Within hybrid DFT (HSE06), the (101) surface of UCuSb2 [P4/nmm] (film thickness 7.8 Å) is found to have a work function of 4.6 eV.
The (100) surface of SrCd2Ge2 [I4/mmm] (film thickness 4.5 Å) was studied in HISS, where its calculated band gap equals 0.0 eV.
Within r2SCAN+SOC, the (0001) surface of SnSb3 [R-3m] (film thickness 11.0 Å) (remark: doubtful: it includes the strain energy of another functional's geometry) is found to have a surface energy of 0.2 J/m2.
Ti13Ni2 [P-1] was studied in PET-OMat-S (machine-learned potential), where its lowest optical phonon at the zone centre (negative if imaginary) equals 39.82 cm⁻¹.
Within HSE12s+SOC, SrGeN2 [P2_1/c] is found to have a calculated band gap of 4.1 eV.
An ultrathin sheet of Pt2SSe3 [Pm] (1 ML) was studied in r2SCAN+D3(BJ), where its energy of formation equals -0.4 eV/atom.
The (11-20) surface of CaZnOS [P63mc] (9.3 Å film) was studied in DFT-PBEsol, where its electron affinity equals 2.3 eV.
Within MS1, C substituting for P in GaB4P4Sb [I-4] (1 in 16) (remark: doubtful: it includes the strain energy of another functional's geometry) is found to have a substitution energy of 2.7 eV.
Within BEEF-vdW, a neutral Cu self-interstitial in CaCu2Zn2 [I4/mmm] (25-atom host supercell) is found to have a density of states within about 0.4 eV of the Fermi level of 0.431 states/eV per atom.
The (100) surface of ScAl2Si [I-4m2] (3.9 Å film) was studied in hybrid DFT (HSE06), where its work function equals 3.9 eV.
Within vdW-DF2, a neutral Ni-on-Y antisite (14-fold site) in Y5Ni2Bi [Fmmm] (32-atom simulation cell, with respect to the elemental phases) (remark: doubtful: it includes the strain energy of another functional's geometry) is found to have a defect formation energy of -0.5 eV.
The (001) surface of cubic Zr2C (film thickness 7.0 Å) was studied in DFT (LDA) (remark: doubtful: it includes the strain energy of another functional's geometry), where its surface energy equals 2.1 J/m2.
F on the S site in Ti4C2SSe [P-6m2] (1 of 4 replaced) was studied in SevenNet-0 (machine-learned potential), where its substitution energy equals -0.9 eV.
The neutral O vacancy in La2NiTiO6 [R-3] (30-atom simulation cell, with respect to the elemental phases) was studied in DFT (r2SCAN) (remark: not the ground state), where its defect formation energy equals 5.6 eV.
SrPd2In [P6_3/mmc] was studied in DFT (r2SCAN), where its lattice constant a equals 4.619 Å and its lattice constant c equals 10.28 Å.
The (100) surface of PdAuAg4 [C2/m] (film thickness 8.5 Å) was studied in hybrid DFT (HSE06), where its calculated band gap equals 0.0 eV.